Calculated properties

Crystal & System & Theory & Remark & Ruthenium 3d5/2 electron binding energy below the Fermi level after calibration against a single experimental peak [eV] & Ru 3d5/2 chemical shift referenced to the substrate's own Ru 3d5/2 line [eV] & Ru 3d5/2 BE shift from the substrate line (initial-state part only) [eV] & Ru 3d5/2 final-state shift vs. the substrate line [eV] \\
\hline
(2×2)-O/Ru(0001) (0.25 ML, hcp hollow) & surface Ru atom (bonded to 9 Ru, and to C of the adsorbate; 1.1 Å below the adsorbate-free surface's top heavy atom) beside reacted W(CO)6 (split into C5O5W (on Ru) and CO (on Ru)), coverage 0.99 per nm² & r2SCAN ΔSCF on r2SCAN+rVV10 geometries & its lab check passed, but had no case like this; other products may be lower & 279.80 & -0.19 & -0.32 & 0.13 \\